Computed values

We ran r²SCAN on cubic TaRuRhZn in F-43m, cubic and found that its elastic constant (C11) is 373 GPa, its elastic constant (C12) is 184 GPa and its elastic constant (C44) is 130 GPa.